Computed values

Ta2C (space group P-3m1, no. 164), dissolved Sn, chemical potentials bounded by the elemental phases or spontaneous vacancy formation, competing compounds not considered / RPBE on r2SCAN geometries (remark: the same calculation in r2SCAN missed its lab check) / equilibrium activation energy Q for diffusion via Ta vacancies in the Ta-rich limit, measured from its lowest-energy site 8.11 eV / Q (V_Ta mechanism, equilibrium, C-rich, from the most stable site) 7.11 eV
Sn-alloyed polar Pca2₁ HfO2 with Sn on 6.25% of cation sites, film orientation (111), biaxial strain 0%, one Hf30Sn2O64 SQS, switching path: uniform, via Pbcm, oxygen through the cation planes / r2SCAN (remark: not checked against measurements) / polarization switching barrier 183.4 meV per formula unit / ΔE(reversed − initial), same dopant site occupancy 0.1 meV per formula unit / c-axis spontaneous polarization, half the polarization change on switching 71.2 μC/cm2
wurtzite AlN (space group P6_3mc, no. 186), vanadium substituting for Al, net spin moment: 0 μB for charge +2, 1 μB for charge +1 / HSE06 + one-dimensional multiphonon theory (remark: other routes probably dominate; such values missed their lab check badly, and real capture can be far faster) / direct NMP hole capture cross section, 300 K, charge state +1 3.5e-23 cm² / direct NMP hole capture cross section, 150 K, charge state +1 4.2e-24 cm² / direct NMP hole capture cross section, 450 K, charge state +1 1.1e-22 cm² / hole capture coefficient Cp at 300 K by direct multiphonon capture, initial charge state +1 3.3e-16 cm³/s / local Arrhenius activation energy of the cross-section for capturing a hole at charge +1, near 300 K 0.07 eV
clean (010) surface of β-Ga2O3, Zn atom (in C2H5Zn; bonded to C, and to 2 O and Ga of the surface) of reacted ZnEt2 (split into C2H5Zn (on Ga and O) and C2H5 (on Ga)), adsorbate coverage of 0.73 per nm² / r2SCAN ΔSCF on r2SCAN+rVV10 geometries (remark: its lab check passed, but had no case like this; the surface is metastable, as it has a lower form; its calibration, in a metal, may not carry over; other products may be lower) / Zn 2p3/2 core-level binding energy (CLBE, from the surface's pre-adsorption vacuum level, aligned to one measured peak) 1028.64 eV
Si(111), with one H on each top Si atom, etch step (*Si)3Si(CH3) + H2O(g) → (*Si)2Si(CH3)(OH) + *SiH (H2O breaking the Si-Si back bond), 1.15 nm² cell / r2SCAN+rVV10 (remark: this method missed its lab check on barriers) / energy barrier from the adsorbed reactants to the transition state 2.05 eV / transition-state energy relative to the separated reactants 1.92 eV / reverse activation barrier 1.68 eV
RhSi (space group Pnma), S migration by the interstitial mechanism, on the way S takes a site of Si and pushes that atom out, at the highest saddle for diffusion along [010], S next to 3 Si and 4 Rh, host Si displaced off the lattice sites / r2SCAN / minimum S-Si distance 2.16 Å / minimum S-Rh distance 2.27 Å / S offset from the closest perfect-lattice Si position (a vacancy) 1.38 Å / S jump distance 1.76 Å
cubic Sc2O3 (space group Ia-3, no. 206), Ni substituting for Sc, Wyckoff 8a site, 6-fold coordinated by O, mean neighbour distance 2.12 Å / HSE06 (remark: less sure for a partly filled d or f shell; a charge may not be stable; the carriers may be the host's own; the host's gap may be too narrow; this method missed its lab check) / trap level Et − Ev (+3/+1) 0.19 eV / trap depth Ec − Et (+3/+1) 5.52 eV
SiHI2 adsorbed on Si-terminated PtSi(011) (axes b < a < c) precovered with 4.4 PF3 per nm², slab area 1.58 × 10⁻¹⁴ cm² per cell / rev-vdW-DF2 (remark: the layer rearranges into a lower form than its reference; an adsorbed state may be short-lived; the search may have missed a lower arrangement of the layer) / smallest bond length between I of the adsorbate and Si of the surface 2.73 Å / shortest Si_ads–Si_surf distance 2.41 Å / d_max(I-Si) within the adsorbate 2.55 Å / length of the Si–H bond in the adsorbed state 1.49 Å